DFT results

compound, space group, case, theory, result
Rb2LaSbTe3S, "Pm, #6", -, DFT-PBEsol, formation enthalpy -1.0 eV/atom
Na3Ba3Sb2Bi, P-62m, +1.2% shear strain between [11-20] and [0001], PET-OMAD-S (machine-learned potential), energy relative to the unstrained structure 0.330 meV/atom; τ_shear 0.260 GPa
MgLaYAl, "P4/nmm, #129", -, DFT-PBEsol, mean atomic volume 26 A^3/atom
CrGeO4, "P-421m, #113", -, PBEsol+SOC, N(E) within ~0.4 eV of EF 0.210 states/eV per atom; largest local magnetic moment (spin contribution) 2.015 μB; largest absolute orbital contribution to an atom's magnetic moment 0.030 μB